With r2SCAN+U+rVV10, we obtain for NiZrBr6 in P-31m an average electron effective mass of 45.00 mₑ.
With r2SCAN, we obtain for ScHf5Zr6 in Cmmm an imaginary part of the interband dielectric function at 3 eV of 14 and an imaginary part of the interband dielectric function at 5 eV of 7.7.
With r2SCAN, we obtain for Y6C2PSe3 in No. 12 a CIELAB lightness L* of 62, an a* value of -3, a b* value of 2 and a C* (CIELAB color) of 3.
With r2SCAN+rVV10, we obtain for C10H12N4O in No. 13 a single-crystal elastic constant C11 of 31.8 GPa, a single-crystal elastic constant C12 of 12.3 GPa, a single-crystal elastic constant C13 of 6.4 GPa, a single-crystal elastic constant C22 of 19.9 GPa, a single-crystal elastic constant C23 of 8.7 GPa and a single-crystal elastic constant C33 of 16.8 GPa.